DFT results

At the r2SCAN on HSE06 geometries level, C on O's site next to C on O's site in α-quartz SiO2 (P3221) (charge -1, spin 1/2, about C1 symmetry, nucleus: Si with 3 O at 1.63 to 1.66 Å and 1 C at 1.81 Å, 1.81 Å from the atom with the most spin) shows a net spin within the atom's Voronoi cell of 0.044 electrons.
At the HSE06 (relaxed in HSE06) level, a-In-Ga-Zn-O (In:Ga:Zn = 3:2:1) containing an F_i defect (fluoride when the charge is -1, F bridging Ga, In and In at 2.00, 2.30 and 2.51 Å respectively, Fermi level at the CB minimum, chemical potential set by ½F2) (remark: a learned potential made the glass; not checked against measurements; one site in one model) shows a ΔEf (charge -1) of -2.95 eV.
According to transition-state theory with Eckart tunneling on r2SCAN-D4//ωB97X-D3(BJ), the gas-phase reaction SiCl3(CH2CH2CH3) + Si(OCH3)(OSiH3)3 → SiCl2(OCH3)(CH2CH2CH3) + SiCl(OSiH3)3 (second reactant: a molecular model of a methoxy group; surface modeled: silica) (remark: not checked against measurements; part of the path wasn't followed, so the barrier may be higher) has a log₁₀ of the second-order rate constant (cm³ molecule⁻¹ s⁻¹) in the infinite-pressure limit at 100 °C of -33.5, a log₁₀ of the second-order rate constant (cm³ molecule⁻¹ s⁻¹) in the infinite-pressure limit at 200 °C of -30.3, a log₁₀ of the second-order rate constant (cm³ molecule⁻¹ s⁻¹) in the infinite-pressure limit at 300 °C of -28.1 and a log₁₀ of the second-order rate constant (cm³ molecule⁻¹ s⁻¹) in the infinite-pressure limit at 400 °C of -26.5.
At the RPBE//r2SCAN+rVV10 level, the reaction InCH3(g) → InCH3* (adsorption of a growth species) on clean GaN(000-1)-(2×2) surface with Ga adatoms (lateral cell area of 1.05 nm²) (remark: not checked against measurements; a bond of the slab itself opens) shows an adsorption energy E(surface + adsorbate) − E(surface) − E(free adsorbate) of -1.90 eV.